Computed values

## Si: the Si(001) surface with 1 Cl, 1 P and 4 H added, structure 3035fd
r2SCAN results
E_rel (start = 0): -5.24 eV